Simulation summary

HSE06 gives In3AlO6 in P-6m2 (-0.8% uniaxial strain along [11-20]) a calculated Eg (direct) of 3.253 eV, an E_strain of 0.438 meV/atom and a uniaxial tensile stress (negative in compression) of -1.311 GPa.
r2SCAN gives RuGe₂ in #12 (at 15 GPa) a volume per atom of 14.4 Å³ per atom.
WC predicts that Y₂GaTe in #166 (on the lattice of La2GaTe) has a mean density of states in a window of roughly ±0.2 eV centred on EF of 0.503 states/eV per atom and an average Fermi velocity of 4.485 10⁵ m/s.
PBEsol gives RuNiCuAl₂ in #107 a second-order elastic constant C33 of 264.3 GPa, a second-order elastic constant C44 of 118.1 GPa, an isotropically averaged Drude plasma energy of 5.101 eV, a free-carrier plasma energy in the ab plane of 5.230 eV, a ħω_p,c of 4.831 eV and a direction-averaged ρλ of 10.54 10⁻¹⁶ Ω m².